Fe3CuBi2Sb2Te4 (space group P1) (2 + 2 superlattice) was studied in DFT (r2SCAN) (remark: not the ground state), where its mean shortest distance from Bi to any other atom equals 2.684 Å.